With PBEsol+DMFT, we obtain for rhombohedral ordered W0.5Mo0.5Se2 [R3m] a maximum dynamically screened moment of a d shell in the paramagnetic state of 0.000 μ_B and a largest instantaneous d-shell moment m_inst of 1.756 μ_B. With PBEsol+DMFT, we obtain for CuAl2-type FeGe2 (at 6 GPa) a maximum dynamically screened moment of a d shell in the paramagnetic state of 0.801 μ_B, a largest instantaneous d-shell moment m_inst of 1.829 μ_B and a quasiparticle mass renormalisation of 2.336. With PBEsol+DMFT, we obtain for orthorhombic K2PdO2 [Immm] a maximum dynamically screened moment of a d shell in the paramagnetic state of 0.029 μ_B and a largest instantaneous d-shell moment m_inst of 0.830 μ_B. With PBEsol+DMFT, we obtain for tetragonal RuNi [P4/nmm] a maximum dynamically screened moment of a d shell in the paramagnetic state of 0.159 μ_B, a largest instantaneous d-shell moment m_inst of 1.587 μ_B and a quasiparticle mass renormalisation of 1.508.